First-principles data

PBEsol on HSE06 geometries run on monoclinic HfO2 (P2_1/c), Nb_Hf-Sr_Hf, charge -2, spin 1/2, about C1 symmetry, nucleus: Hf with 7 O at 2.04 to 2.25 Å, 3.55 Å from the atom with the most spin finished: local spin population from Voronoi analysis = 0.003 electrons
hybrid DFT (HSE06) run on zinc-blende SiGe, Mn_Si center, an ordered alloy, charge 0, spin 3/2, about C3v symmetry, nucleus: Si with 4 Ge at 2.40 to 2.41 Å, 3.92 Å from the atom with the most spin, mean of 6 alike (remark: may be spin-contaminated; sensitive to the k-mesh) finished: local spin population from Voronoi analysis = -0.023 electrons, net s-electron spin within the atom's projector augmented-wave sphere = 0.001 electrons, N_p↑ − N_p↓ in the atom's PAW sphere = -0.008 electrons, d-orbital spin population in the atom's PAW sphere = -0.002 electrons
hybrid DFT (HSE06) run on cubic In2O3, N_O-V_In, charge +1, spin 1/2, on the In site with 6 O at a mean 2.19 Å, about C1 symmetry, nucleus: In with 5 O at 2.08 to 2.22 Å, 3.43 Å from the atom with the most spin (remark: this charge is never the stable one) finished: local spin population from Voronoi analysis = 0.002 electrons, N_p↑ − N_p↓ in the atom's PAW sphere = 0.001 electrons
r2SCAN on HSE06 geometries run on 4H-SiC, F_C-Ga_Si, 4H polytype, charge +1, spin 1/2, on the hexagonal site of Si and the quasi-cubic site of C, about C1 symmetry, nucleus: C with 4 Si at 1.85 to 1.89 Å, 1.85 Å from the atom with the most spin (remark: this charge is never the stable one) finished: local spin population from Voronoi analysis = 0.034 electrons
hybrid DFT (HSE06) run on ZnGaInO4 (P2/m), Al_Zn-Li_Zn, Ga and Zn ordered in rows, charge +1, spin 1/2, about C1 symmetry, nucleus: Ga with 5 O at 1.87 to 2.12 Å, 1.92 Å from the atom with the most spin finished: local spin population from Voronoi analysis = -0.011 electrons, net s-electron spin within the atom's projector augmented-wave sphere = -0.005 electrons, N_p↑ − N_p↓ in the atom's PAW sphere = -0.010 electrons
PBEsol on HSE06 geometries run on anatase (TiO2), Co_Ti center, charge +1, spin 1, about Cs symmetry, nucleus: Co with 6 O at 1.77 to 1.94 Å, part of the defect and with the most spin (remark: a lower, rearranged state exists; another electronic state than HSE06's) finished: local spin population from Voronoi analysis = 1.054 electrons
DD-PBE0 on HSE06 geometries run on ZrHfO4 (Pc), W_Hf-V_Zr, polar orthorhombic phase, Hf and Zr in alternate (001) planes, charge -1, spin 1/2, about C1 symmetry, nucleus: W with 7 O at 1.82 to 2.38 Å, part of the defect, 4.86 Å from the atom with the most spin (remark: this charge is never the stable one) finished: local spin population from Voronoi analysis = 0.000 electrons
DD-PBE0 on HSE06 geometries run on Si2N2O (Cmc2_1), Sc_Si center, charge 0, spin 1/2, about C1 symmetry, nucleus: Si with 1 O at 1.62 Å and 3 N at 1.71 to 1.75 Å, 1.75 Å from the atom with the most spin finished: local spin population from Voronoi analysis = 0.001 electrons
hybrid DFT (HSE06) run on m-ZrO2, Ca_Zr-Ta_Zr, charge -2, spin 1/2, about C1 symmetry, nucleus: Zr with 7 O at 2.07 to 2.27 Å, 3.46 Å from the atom with the most spin finished: local spin population from Voronoi analysis = 0.014 electrons, net s-electron spin within the atom's projector augmented-wave sphere = 0.002 electrons, d-orbital spin population in the atom's PAW sphere = 0.010 electrons
PBEsol on HSE06 geometries run on AlN, Ca_Al-Hf_Al, charge +1, spin 1/2, about C1 symmetry, nucleus: Hf with 4 N at 1.98 to 2.05 Å, part of the defect, 4.74 Å from the atom with the most spin finished: local spin population from Voronoi analysis = 0.000 electrons
PBEsol on HSE06 geometries run on α-quartz SiO2, Ga_Si-P_Si, charge +1, spin 1/2, about C1 symmetry, nucleus: Si with 4 O at 1.59 to 1.69 Å, 1.69 Å from the atom with the most spin (remark: HSE06, which gave the structure, may spread the hole too far) finished: local spin population from Voronoi analysis = -0.009 electrons
PBEsol on HSE06 geometries run on Si, In_Si-Pt_Si, charge 0, spin 1/2, about Cs symmetry, nucleus: Si with 4 Si at 2.34 to 2.36 Å, 6.13 Å from the atom with the most spin, mean of 2 alike finished: local spin population from Voronoi analysis = 0.033 electrons